{"formula": "reaction SiCl* + H* → HCl* + Si* on Ni-terminated δ-Ni2Si(100) (axes b < a < c) precovered with 15.3 Si per nm²", "case": "1.05 nm² cell", "xc": "RPBE//rev-vdW-DF2", "remark": "the surface itself rearranges; the barrier may be too high, as the path starts above the reactants' lowest state", "activation barrier from the separately adsorbed reactants [eV]": 1.70}
{"formula": "layered hexagonal AlN alloyed with Mg and Zr (8.33% and 8.33% of the cation sublattice, respectively), flat layers imposed", "case": "clamped to the wurtzite phase's (0001) plane at +3% biaxial strain, one quasi-random Al40Mg4Zr4N48 cell", "xc": "r2SCAN+rVV10", "effective coordination number of Al": 4.1, "mean bond length of Al [Å]": 1.907, "effective coordination number of Mg": 4.6, "mean bond length of Mg [Å]": 2.050, "effective coordination number of Zr": 4.6, "mean bond length of Zr [Å]": 2.064}
{"formula": "amorphous GaZnO_x (Ga/Zn = 1/2)", "case": "Zn atom (neighbours O at 1.90, 1.94 and 2.09 Å; H at 1.68 Å; nearest metal Zn at 3.04 Å; 1.68 Å from the defect) at an O vacancy holding one H (charge +1; as H on metal; the missing O was bonded to 1 Ga and 3 Zn; nearest metals Zn at 1.7 Å, Zn at 2.3 Å, Zn at 2.5 Å, Zn at 2.6 Å and Ga at 3.3 Å)", "xc": "HSE06 on r2SCAN geometries", "remark": "such values missed their lab check; a learned potential made the glass; includes a lasting rearrangement of the glass; the sign means little, as η is near 1", "quadrupole coupling C_Q of ⁶⁷Zn [MHz]": -20.3, "field-gradient asymmetry η": 0.96}
{"formula": "4H-SiC", "sg": "P63mc", "case": "B on C's site next to P on Si's site, 4H polytype, charge +1, spin 1/2, on the quasi-cubic site of C and the quasi-cubic site of Si, about C1 symmetry, nucleus: Si with 4 C at 1.88 to 1.91 Å, 4.78 Å from the atom with the most spin, mean of 2 alike", "xc": "HSE", "remark": "rough, as it's sensitive to the k-mesh; the isotropic part lacks core polarization", "isotropic ²⁹Si hyperfine coupling a [MHz]": 10.7, "axial ²⁹Si hyperfine coupling b (A∥ = a + 2b) [MHz]": -3.48}
{"formula": "am-Ta2O5 with a surface OH concentration of 4.7 per nm²", "case": "C atom (in C5H16NSi, which has no bond to the surface; bonded to 3 H and N; C-N 1.48 Å) of reacted SiMe3(NMe2) (turned into C5H16NSi (with H from the slab, with no bond to the surface)), coverage 0.79 per nm²", "xc": "r2SCAN on r2SCAN+rVV10 geometries", "remark": "one small patch, and a learned potential made the glass; the surface is metastable, as it has a lower form; other products may be lower", "Bader charge of C (ground state) [e]": 0.36, "Bader charge of C (with the core hole, counting its charge) [e]": -0.81, "adsorbate's gain of Bader electrons with the core hole (which overstates the charge transfer)": 0.07}
{"formula": "amorphous 2:3:1 indium-gallium-zinc oxide", "case": "O atom (bonded to 1 In, 1 Ga and 1 Zn; 2.51 Å from the defect) at an O vacancy holding one H (charge -1; as H on metal; the missing O was bonded to 1 In, 1 Ga and 1 Zn; nearest metals In at 1.8 Å, Zn at 2.1 Å, Ga at 2.3 Å, In at 3.2 Å and In at 3.3 Å)", "xc": "HSE06 on r2SCAN geometries", "remark": "such values missed their lab check; a learned potential made the glass; it may ionize in a larger cell; metals trap two of the electrons, and in HSE06 such forms are almost never as stable as charge +1; includes a lasting rearrangement of the glass; the sign means little, as η is near 1", "quadrupole coupling C_Q of ¹⁷O [MHz]": -3.52}
{"formula": "perovskite BaZrO3 with 1 Y and 1 Ta both substituting for Zr per 8 formula units", "case": "lowest arrangement found, stress-free, space group P4/m, pseudocubic axes a ≤ b ≤ c", "xc": "DFT-LDA", "remark": "not checked against measurements", "lattice constant a [Å]": 4.137, "lattice constant b [Å]": 4.137, "lattice constant c [Å]": 4.177, "volume per formula unit [Å³]": 71.50, "mean bond angle at the anions that join octahedra [degrees]": 170.9}
{"formula": "hexagonal lanthanum(III) oxide", "case": "pair made of an interstitial hydrogen atom and a silicon-on-lanthanum substitution (H(i)–Si(La)), charge +1, spin 1/2, about C1 symmetry, nucleus: La with 7 O at 2.32 to 2.86 Å, 3.79 Å from the atom with the most spin", "xc": "PBEsol on HSE06 geometries", "remark": "hardly checked against measurements for such a metal; this charge is never the stable one; probably depends on the cell's size; the orbital term is left out, and may be large; the isotropic part lacks core polarization", "isotropic ¹³⁹La hyperfine coupling a [MHz]": 85.1, "axial ¹³⁹La hyperfine coupling b (A∥ = a + 2b) [MHz]": 5.55}
{"formula": "bixbyite In2O3", "sg": "Ia-3", "case": "C on O's site next to interstitial H, net spin 1 μB at charge +2 and 0 μB at charge +1", "xc": "r²SCAN", "remark": "it has rearranged away from the named sites; one charge is never the lowest (negative U); such barriers missed their lab check, and real ones can be far lower", "classical capture barrier from the configuration-coordinate curves (electron capture at charge +2) [eV]": 0.12}
{"formula": "adsorbed Ge monomer on Si(100)-(2×1) with one H at each end of every surface dimer", "xc": "HSE06+D3(BJ)//r2SCAN+rVV10", "remark": "not checked against measurements", "adsorption energy from the free atom (negative if bound) [eV]": -2.631}
{"formula": "monoclinic zirconium oxide", "sg": "No. 14", "case": "beryllium-on-zirconium substitution (BeZr), net spin 0 μB at charge 0 and 1 μB at charge -1, in a metastable form at charge 0", "xc": "HSE", "remark": "it has rearranged away from the named sites; the same atoms are lower as another defect; one charge is never the lowest (negative U)", "transition level above valence band (0/-1) [eV]": 1.38, "transition level below conduction band (0/-1) [eV]": 3.91}
{"formula": "amorphous In-Ga oxide (In:Ga = 1:2)", "case": "H atom (neighbours Ga at 1.72 Å (which has 4 O), In at 1.93 Å (5 O); nearest O at 2.49 and 2.56 Å) at interstitial H (charge -1; as H on metal; nearest metals Ga at 1.7 Å, In at 1.9 Å, Ga at 3.0 Å, Ga at 3.3 Å and In at 3.3 Å)", "xc": "r²SCAN", "remark": "such values missed their lab check, which had only other elements; a learned potential made the glass; usually not the lowest form at this charge", "quadrupole coupling C_Q of ²H [MHz]": 0.063, "field-gradient asymmetry η": 0.22}
{"formula": "bare a-InGaZnO4 modified by 2:1 F-for-O replacement (0.9/nm²)", "case": "recoil ejection of GaF from the surface, kick along the outward normal to the group GaF as a whole with ligands that it shared with its neighbours, which has 3 Ga-O, 1 Ga-F and 1 F-In bonds to the surface and whose Ga lies 1.48 Å below the highest atom, 1.16 nm² cell at 0 K", "xc": "HSE06 on r2SCAN geometries", "remark": "not checked against measurements; a learned potential made the glass", "frozen-atom removal energy (to take neutral GaF far away with every atom frozen) [eV]": 9.07}
{"formula": "adsorbate-free β-Si3N4(0001)", "case": "intact adsorbed RuCp2, coverage 0.67 per nm²", "xc": "r2SCAN on r2SCAN+rVV10 geometries", "remark": "the surface is metastable, as it has a lower form; partly dissociated, with a bond stretched by over 18%", "shift of the vacuum level by the adsorbate (relative to the adsorbate-free surface) [eV]": -1.39}
{"formula": "amorphous 4:1:1 indium-gallium-zinc oxide", "case": "hydroxyl's O at interstitial H (charge -1; with two electrons trapped on metals)", "xc": "LAK ΔSCF on r2SCAN geometries", "remark": "a learned potential made the glass; some sites may ionize in a larger cell; some sites aren't minima in HSE06; most sites include a lasting rearrangement of the glass; most sites are probably less stable than at charge +1", "scatter (1σ) of the core-level O 1s binding-energy shift (over 30 sites) [eV]": 0.56}
{"formula": "Al3Cu2", "sg": "No. 164", "case": "free-standing (11-20) nanofilm (thickness 0.61 nm), 3 atomic layers", "xc": "PBEsol on rescaled r2SCAN geometries", "remark": "this method missed its lab check on elements' work functions", "work function [eV]": 4.60}